First-principles data

Calculations on BaPtSb (P-6m2) (r²SCAN geometry) with r2SCAN+SOC + Boltzmann transport with a constant mean free path (remark: the same calculation in r2SCAN missed its lab check; without dispersion, so weakly bound layers or chains may lie too far apart; so anisotropic that a polycrystal's value can lie far from the mean) yield a Hall carrier concentration n$_{H}$ at 295 K (from the magnitude of the mean R$_{H}$) of 0.947 ×10²² cm⁻³ and a carrier Hall mobility normalised to a mean free path of 1 nm at 295 K of 3.68 cm² V⁻¹ s⁻¹.